First-principles data

| crystal | symmetry | theory | result |
|---|---|---|---|
| CoAl2Se4 | Pna21 | r²SCAN+rVV10 | theoretical direct band gap 1.55 eV |
| B2O3 | Cc | HSE06 hybrid DFT | theoretical direct band gap 9.78 eV |
| YAgOTe | P4/nmm | HSE06 hybrid DFT | theoretical direct band gap 2.17 eV; theoretical band gap including spin-orbit coupling 1.92 eV |
| Cd4TeSe3 | Pmm2 | HSE06 hybrid DFT | theoretical direct band gap 1.28 eV; theoretical band gap including spin-orbit coupling 1.14 eV |